Simulation summary

[LDA+U] RuOCl2, sheet, under -1% of biaxial strain in its plane: mean density of states in a window of roughly ±0.4 eV centred on E_F = 0.261 states/eV per atom